## pristine Ir(111), Cl atom (bonded to 3 Ir of the surface) of the adsorbed product of the step AlCl3 → AlCl2* + Cl*, areal coverage of 0.98 per square nanometer
r2SCAN ΔSCF on r2SCAN+rVV10 geometries results
remark: its lab check passed, but had no case like this; the product may have lower forms
core-level Cl 2p3/2 binding energy (from the Fermi level, calibrated to one measured line): 198.74 eV

## Si(100)-(2×1), with one F on each dimer atom, Cl atom (in Cl2HSi; bonded to Si; one of 2 alike) of reacted SiHCl3 (split into Cl2FHSi (with F from the slab, with no bond to the surface) and Cl (on Si)), coverage 0.85 per nm²
HSE06 ΔSCF on r2SCAN+rVV10 geometries results
remark: its lab check passed, but had no case like this; other products may be lower
core-level Cl 2p3/2 binding energy (from the vacuum level of the adsorbate-free surface, calibrated to one measured line): 205.90 eV

## clean (010)-oriented NiSi surface (Pnma convention, b shorter than a and c), Cl atom (in Cl2HSi; bonded to Si) of reacted SiHCl3 (split into Cl2HSi (on Ni and Si) and Cl (on Si)), areal coverage of 0.89 per square nanometer
RPBE ΔSCF on r2SCAN+rVV10 geometries results
remark: its lab check passed, but had no case like this; the thin slab distorts; the surface is metastable, as it has a lower form; other products may be lower
core-level Cl 2p3/2 binding energy (from the Fermi level, calibrated to one measured line): 199.49 eV

## Mo(110)-(2×1) with 0.5 ML of O in threefold hollow sites, Cl atom (bonded to Al) of intact adsorbed AlCl3, areal coverage of 0.89 per square nanometer
PBEsol ΔSCF on r2SCAN+rVV10 geometries results
remark: its lab check passed, but had no case like this; at best metastable, as a reacted form is lower
core-level Cl 2p3/2 binding energy (from the Fermi level, calibrated to one measured line): 199.41 eV